First-principles data

HSE06 hybrid DFT run on alpha-BaZr(PO4)2 (C2/m), (001) surface, ending in half a plane of Ba over O, from the bulk band edges finished: conduction band minimum below the vacuum level = -0.69 eV
HSE06 hybrid DFT run on pyrochlore-type Sc2Si2O7(1 1 0) slab, terminated by half a layer of ScSi over 2 O, from the bulk band edges finished: conduction band minimum below the vacuum level = 1.86 eV
HSE06 hybrid DFT run on Dy2O2(SO4) (C2/c), (2 0 -1) face, terminated by 2 O over O, from the bulk band edges (remark: 4f levels left out) finished: conduction band minimum below the vacuum level = 0.73 eV
r2SCAN+U run on MnNbF6 (P-1), (011) surface, ending in half a plane of F over 2 F and MnNb, from the bulk band edges finished: conduction band minimum below the vacuum level = 4.39 eV
HSE06 hybrid DFT run on BaBPO5(21-30) slab (P3_121), terminated by O over half a layer of O, BaP (out of Ba2BP2O2), O (out of 3 O), O (out of BO2), O, half a layer of O, BaBP (out of Ba2BP2O2), BO2, O, 3 O, O, BO (out of BO2) and BaP, from the bulk band edges finished: conduction band minimum below the vacuum level = 0.33 eV
r2SCAN meta-GGA run on Cu2In2O5(1 1 0) slab (Pna2_1), terminated by O over Cu, InO (out of In2O) and InO3, from the bulk band edges finished: conduction band minimum below the vacuum level = 4.29 eV
HSE06 hybrid DFT run on BeZnSi2As4(1 0 1) slab (I-4), terminated by half a layer of As over Zn, from the bulk band edges finished: conduction band minimum below the vacuum level = 3.16 eV
r2SCAN meta-GGA run on BeSe(1 0 0) slab (P4_2/mnm), terminated by Be over Se, from the bulk band edges finished: conduction band minimum below the vacuum level = 2.90 eV
r2SCAN meta-GGA run on Cu2GaAlS4 (I-4), (102) surface, ending in Cu2GaAlS4 over Cu2GaAlS4, from the bulk band edges finished: conduction band minimum below the vacuum level = 3.75 eV
r2SCAN meta-GGA run on Ba2Ge(0 1 0) slab (Pnma), terminated by Ba2Ge over Ba2Ge, from the bulk band edges finished: conduction band minimum below the vacuum level = 2.05 eV
r2SCAN+rVV10 run on Rb4CdBr6(01-12) slab (R-3c), terminated by Br over Rb, from the bulk band edges finished: conduction band minimum below the vacuum level = 3.47 eV
HSE06 hybrid DFT run on HgZnSe2(1 0 0) slab (Pna2_1), terminated by HgZnSe2 over HgZnSe2, from the bulk band edges finished: conduction band minimum below the vacuum level = 4.96 eV
r2SCAN+rVV10 run on W2Se3S (P-6m2), (0001) surface, ending in Se over W, Se, Se, W, Se and S, from the bulk band edges finished: conduction band minimum below the vacuum level = 4.48 eV
r2SCAN meta-GGA run on SrYSi4N7(11-20) slab (P6_3mc), terminated by N (out of SiN2) over SiN (out of SiN2) and SrYSi2N3, from the bulk band edges finished: conduction band minimum below the vacuum level = 2.68 eV
HSE06 hybrid DFT run on LaMoO4F (C2/m), (11-1) surface, ending in O over MoO and O, from the bulk band edges finished: conduction band minimum below the vacuum level = 4.76 eV
r2SCAN meta-GGA run on BaNi4O8 (R-3m), (01-15) surface, ending in 2 O over BaNi2, from the bulk band edges finished: conduction band minimum below the vacuum level = 3.90 eV